Simulation summary

At the MACE-MPA-0 (machine-learned potential) level, Bi$_2$RuAlO$_6$ (space group R$\bar{3}$) (+0.5% biaxial strain in the (0001) plane) shows a volume of 12.1 Å³/atom.

At the SevenNet-0 (machine-learned potential) level, K2AgCuTe2 (space group P-6m2) shows a volume of 31.7 Å³/atom.